Calculated properties

the aqueous cleavage of the B-N bond of B(NH2)2-NHB(NH2)2 (a cluster model of boron nitride) by HF, 3 further explicit waters, etchant at 1 mol/L, associative path by ωB97M-V/SMD//B3LYP-D4 (remark: this method missed its lab check; probably overstates the barrier, as another protonated group would leave first) => contribution of the gas-phase electronic energy to Δ‡G at T = 25 °C 87.6 kJ mol⁻¹, implicit solvation term in ΔG‡ (25 °C) -47.9 kJ mol⁻¹, ΔZPE‡ at 25 °C -0.5 kJ mol⁻¹, thermal enthalpy correction to ΔG‡ (excluding ZPE) at 25 °C -1.7 kJ mol⁻¹, entropy term (-TΔS) of the free energy barrier at 25 °C 3.7 kJ mol⁻¹
amorphous In-Zn oxide (In:Zn = 1:2), O atom (bonded to 1 In and 3 Zn; 3.63 Å from the defect) at an O vacancy (charge 0; the missing O was bonded to 1 In and 3 Zn; nearest metals Zn at 1.7 Å, Zn at 1.8 Å, In at 2.2 Å, Zn at 2.7 Å and In at 3.0 Å) by DFT-r2SCAN (remark: not checked against measurements; a learned potential made the glass; it may ionize in a larger cell; includes a lasting rearrangement of the glass; with the core hole its sign may differ) => initial-state O 1s core-level binding energy shift relative to the O average in the defect-free film -0.08 eV, initial-state contribution to the O 1s binding energy shift, referenced to the same atom with no defect present -0.10 eV
monoclinic ZrO2 (P21/c), La on Zr's site next to interstitial H, charge -1, spin 1/2, about C1 symmetry, nucleus: Zr with 7 O at 2.04 to 2.26 Å, 3.34 Å from the atom with the most spin by DFT-HSE06 (remark: hardly checked against measurements for such a metal; this charge is never the stable one; much of the isotropic part may be the PAW potential's error; the isotropic part is numerically unsure by about 3 MHz; the orbital term is left out, and may be large; the isotropic part lacks core polarization) => a_iso(⁹¹Zr) 10.2 MHz
polar orthorhombic (Pca21) Hf0.5Zr0.5O2 with Sr on 6.25% of the cation sites and Ta on 12.5% of the cation sites, stress-free, one quasi-random Hf13Zr13Ta4Sr2O64 cell, uniform polarization reversal through the tetragonal structure by r2SCAN+rVV10 (remark: not checked against measurements) => energy barrier for polarization reversal 47.5 meV per formula unit, reaction energy of polarization switching, E_final − E_initial, without dopant rearrangement -16.9 meV per formula unit, P_sp (half the switching charge along c) 50.4 μC/cm2
CdS (P63mc), WZ, (10-10)[-12-10] shear loading, other σ_ij = 0 by DFT-r2SCAN => elastic strain energy per atom at a shear strain of 1.4% 0.3 meV/atom, elastic strain energy per atom at a shear strain of 3.5% 1.6 meV/atom, elastic strain energy per atom at a shear strain of 7% 6.2 meV/atom, elastic strain energy per atom at a shear strain of 10.5% 13.7 meV/atom, elastic strain energy per atom at a shear strain of 14% 23.8 meV/atom, elastic strain energy per atom at a shear strain of 17.5% 35.8 meV/atom
W(110) with one threefold-site O atom per two top-layer W atoms (2×1 periodicity), Cl atom (in Cl3Hf; bonded to Hf) of the adsorbed product of the step HfCl4 → HfCl3* + Cl*, surface coverage 0.88 nm⁻² by PBEsol ΔSCF on r2SCAN+rVV10 geometries (remark: not checked against measurements; the product may have lower forms) => Cl 2p3/2 binding energy shift relative to Cl bonded to Hf in gas-phase HfCl4 (work function of the adsorbate-free surface added) -1.92 eV
(CH3)2NNH2* → N(CH3)2* + NH2* on CH2CHCHCH2-precovered Mo(110) (1.8 CH2CHCHCH2/nm²), surface cell area 1.12 nm² by RPBE//rev-vdW-DF2 (remark: the layer has a lower arrangement that the search missed; any barrier to entering the layer is left out) => saddle-point energy with respect to the gaseous reactant 0.05 eV
rhombohedral Bi2Se3 (R-3m), oxygen in an interstitial position by DD-RSH-CAM => shortest O–Se bond length, q = 0 2.08 Å, shortest O–Bi bond length, q = -2 2.18 Å
3C-SiC (F-43m) with Cd on 3.12% of the Si sites (1.5×10²¹ cm⁻³), periodic array of neutral dopants, at the undoped r2SCAN lattice, no spin-orbit coupling by DFT-r2SCAN (remark: not checked against measurements; the valence band edge is ill-defined) => calculated centroid of the lowest minority-spin in-gap impurity band above the VBM 0.34 eV, calculated lower band edge of the lowest impurity band in the minority-spin channel inside the gap, above the valence-band top 0.16 eV, calculated top of the lowest minority-spin impurity band in the gap above the valence band edge 0.81 eV, fractional occupancy of the lowest in-gap impurity band in the minority spin channel 92 %, fraction on Cd of the lowest minority-spin impurity band in the gap 20 %, projected weight on the cadmium dopant's neighbours of the lowest minority-spin impurity band in the band gap 42 %
InAlP2 in the P-4m2 structure with 12.5% C occupancy of the In sublattice (1.4×10²¹ cm⁻³), ordered (non-random) alloy, ordered array of neutral dopants, undoped-host r2SCAN cell, site point group Cs, SOC off by HSE06 on r2SCAN geometries (remark: not checked against measurements) => calculated host E_g without dopants 2.265 eV
bare Pd(111), Mo atom (in C5MoO5; bonded to 4 C and O, and to 2 Pd of the surface) of reacted Mo(CO)6 (split into C5MoO5 (on Pd) and CO (on Pd)), coverage 0.95 per nm² by RPBE ΔSCF on r2SCAN+rVV10 geometries (remark: not checked against measurements; other products may be lower; less sure for a transition metal in a compound) => Mo 3d5/2 core-level shift vs. Mo bonded to 6 C in gaseous molybdenum hexacarbonyl (adsorbate-free surface work function added) -1.98 eV
reaction of 5 Mo(C6H6)2 with 3/2 Si2H6, both gaseous, to give solid Mo5Si3 plus 10 C6H6 and 9/2 H2 in the gas phase by ωB97M-V with measured sublimation enthalpies and rev-vdW-DF2's formation energy of the solid (remark: this method missed its lab check) => enthalpy of reaction at 298 K -14.61 eV